TaV₂ Laves phase (#227), substitutional cadmium on the tantalum site (Cd(Ta)), 1/8 substitution by r²SCAN => mean density of states in a window of roughly ±0.4 eV centred on E_F 0.938 states/eV per atom
Ti5Se4 (I4/m) by optB88-vdW => mean density of states in a window of roughly ±0.4 eV centred on E_F 0.796 states/eV per atom
Mg3La4Ge (P4/mmm) by HSE12 => mean density of states in a window of roughly ±0.4 eV centred on E_F 0.655 states/eV per atom
Ca₂Pt₃Cu (#166), neutral calcium-on-platinum antisite defect (CaPt), 24-site supercell by r2SCAN+SOC => mean density of states in a window of roughly ±0.4 eV centred on E_F 0.417 states/eV per atom
Ta2V3Sn (P63/mmc), Ga substituting for Sn, 25% Ga by r2SCAN+D3(BJ)-ATM => mean density of states in a window of roughly ±0.4 eV centred on E_F 1.071 states/eV per atom
Fe₅B₂Si (#140), substitutional cadmium on the silicon site (CdSi), 1/4 substitution by r²SCAN => mean density of states in a window of roughly ±0.4 eV centred on E_F 0.504 states/eV per atom, electron spin polarization in an energy window around E_F -36.83 %, total spin magnetic moment of the cell 45.67 Bohr magnetons, largest local spin magnetic moment μ_spin 2.647 Bohr magnetons
InB₄Sb₅ (#8), neutral missing boron atom (VB) (site 1 of 2), 30-site supercell by r2SCAN+SOC => mean density of states in a window of roughly ±0.4 eV centred on E_F 0.155 states/eV per atom
V₆IrAl (#200), neutral interstitial hydrogen (Hᵢ), 32-site supercell by HSE => mean density of states in a window of roughly ±0.4 eV centred on E_F 0.614 states/eV per atom
Hf₂Ti₂VN₅ (#166), substitutional phosphorus on the nitrogen site (P(N)) (next to 6 Hf), P doping level: 20% by AM05 => mean density of states in a window of roughly ±0.4 eV centred on E_F 0.558 states/eV per atom
Mo₈MgAl₃₉ (#5) by DFT-LDA => mean density of states in a window of roughly ±0.4 eV centred on E_F 0.207 states/eV per atom
FeNiB (Pmma) by r²SCAN => mean density of states in a window of roughly ±0.4 eV centred on E_F 0.634 states/eV per atom, electron spin polarization in an energy window around E_F -59.18 %, largest local spin magnetic moment μ_spin 2.685 Bohr magnetons
W2Ir3Co3 (Amm2), Ag substituting for Ir (site 1 of 2), 1 in 12 by r²SCAN => mean density of states in a window of roughly ±0.4 eV centred on E_F 0.553 states/eV per atom, electron spin polarization in an energy window around E_F 7.76 %, total spin magnetic moment of the cell 12.71 Bohr magnetons, largest local spin magnetic moment μ_spin 1.558 Bohr magnetons
Y₄CNSe₂ (#10) by HSEsol => mean density of states in a window of roughly ±0.4 eV centred on E_F 0.212 states/eV per atom
PtBi₂Se (#166), neutral missing selenium atom (VSe), 28-site supercell by r2SCAN+SOC => mean density of states in a window of roughly ±0.4 eV centred on E_F 0.516 states/eV per atom
TiMo2Mn (F-43m), Fe substituting for Mn, 1 in 8 by HISS => mean density of states in a window of roughly ±0.4 eV centred on E_F 0.627 states/eV per atom
YIrBi (#157), neutral missing iridium atom (VIr) (next to 3 Bi and 6 Y), 27-site supercell by r²SCAN => mean density of states in a window of roughly ±0.4 eV centred on E_F 0.431 states/eV per atom